DFT results

B₅N₄P (#82) by GGA-PBEsol -> single-crystal elastic constant C13 152.9 GPa, single-crystal elastic constant C33 623.6 GPa, single-crystal elastic constant C44 339.5 GPa, VRH Poisson's ratio 0.140, estimated Vickers hardness (empirical correlation) 44.11 GPa, aggregate compressional wave velocity V_P 14.37 km/s
LaNiAuGa (#160) by GGA-PBEsol -> single-crystal elastic constant C13 74.37 GPa, single-crystal elastic constant C33 114.1 GPa, single-crystal elastic constant C44 25.04 GPa, VRH Poisson's ratio 0.367, aggregate compressional wave velocity V_P 3.677 km/s, S-wave velocity of the polycrystalline material 1.687 km/s
Ca3AsBrCl2 (P4/mmm) by GAM -> single-crystal elastic constant C13 14.66 GPa, single-crystal elastic constant C33 81.38 GPa, single-crystal elastic constant C44 19.38 GPa, VRH Poisson's ratio 0.227, aggregate compressional wave velocity V_P 4.827 km/s, S-wave velocity of the polycrystalline material 2.868 km/s
CaCrMnP₂ (#119) by HSE (remark: doubtful: it relaxed to a cell whose proportions differ from the given one's by over 8%) -> single-crystal elastic constant C13 22.48 GPa, single-crystal elastic constant C33 30.79 GPa, single-crystal elastic constant C44 16.11 GPa, largest on-site spin moment 3.842 μB, VRH Poisson's ratio 0.217, aggregate compressional wave velocity V_P 4.314 km/s